DFT results

Task: estimate the r2SCAN result for a Ga atom (bonded to 4 O; 2.83 Å from the defect) at interstitial H (charge -1; as H on metal; nearest metals Zn at 1.8 Å, In at 2.0 Å, Ga at 2.8 Å, Ga at 3.1 Å and In at 3.2 Å) in non-crystalline InGaZnO4 (remark: such values missed their lab check; a learned potential made the glass; usually not the lowest form at this charge; the sign means little, as η is near 1).
Answer: ⁷¹Ga quadrupolar coupling constant C_Q -14.0 MHz and asymmetry η_Q of the quadrupole coupling tensor 0.93